Simulation summary

| formula | symmetry | method | result |
|---|---|---|---|
| Sr2Zn12Al5 | R-3m | r2SCAN | ε″ (interband, 3 eV) 15; ε″ (interband, 5 eV) 3.3 |
| La2Ni2Ge3 | Cmcm | r2SCAN | La 5d PDOS at EF (states/eV/La atom) 0.47; La 4f PDOS at EF (states/eV/La atom) 0.051; Ni 3d PDOS at EF (states/eV/Ni atom) 0.52; Ge 4s PDOS at EF (states/eV/Ge atom) 0.013; Ge 4p PDOS at EF (states/eV/Ge atom) 0.23 |
| Pt9AuGa2 | P4/mmm | r2SCAN | reflection dip wavelength λ_dip 740 nm; reflectivity at the dip 60 % |
| SrCa2Ga2 | C2/m | r2SCAN | shortest Ga–Ga bond length 2.68 Å; minimum calcium–gallium bond distance d_min 3.03 Å; minimum strontium–gallium bond distance d_min 3.47 Å |
| Ca(OH)At | C2/m | r2SCAN shifted to the HSE06 gap + SOC | photon energy at which the direct absorption coefficient reaches 1 μm⁻¹ 3.12 eV; calculated blueshift of the absorption onset from the bandgap 0.19 eV; photon energy at which the direct absorption coefficient reaches 10 μm⁻¹ 4.11 eV; direct absorption coefficient at 589 nm 0.00 per μm; ideal solar conversion efficiency of a 0.5 micron thick PV cell without phonon-assisted absorption 3.1 % |
| AgAlTeS | Cc | GW (G0W0 from r2SCAN) | calculated bandgap energy 2.7 eV |
| Rh2ZrGe | Cmcm | r2SCAN | reflectivity at 450 nm 48 %; reflectivity at 550 nm 48 %; reflectivity at 633 nm 49 %; reflectivity at 650 nm 51 % |
| Pd3VTe4 | P-43m | r2SCAN+rVV10 | formation energy -0.3 eV/atom |
| CaHfPt2 | P4/mmm | r2SCAN | formation energy -1.1 eV/atom |
| ZnMn3O7·3H2O | R-3 | r2SCAN+U+rVV10 shifted to the HSE06 gap | real part of the refractive index at 589 nm with the electric field perpendicular to c 2.31; refractive index along the c axis at 589 nm 2.05 |
| CrFeNi2 | I-4m2 | r2SCAN | ε″ (interband, 3 eV) 22; ε″ (interband, 5 eV) 6.1 |
| PtCu5Zn6 | Cmmm | r2SCAN | hyperbolic bandwidth 0.00 eV; absorptive part ε2 of the interband dielectric function averaged from 800 to 2500 nm 31 |
| SiF4 | I-43m | r2SCAN+rVV10 | formation energy -3.4 eV/atom |
| LaRu4B4 | P4_2/n | r2SCAN | absolute value of eQV_zz/h at the ruthenium nucleus 75.3 MHz; highest NQR transition frequency for Ru 21.5 MHz; EFG tensor eigenvalue Vzz for B 1.25 ×10²¹ V/m²; ηQ(B) 0.46; absolute value of eQV_zz/h at the boron nucleus 1.23 MHz; highest NQR transition frequency for B 0.636 MHz |
| LaRuAsF | P4/nmm | r2SCAN | L* value 74; CIELAB a* -2; colour coordinate b* 9; chroma C* 9 |
| Rb3Ca2UO6 | C2/m | r2SCAN+U | atomic volume 17 Å3/atom |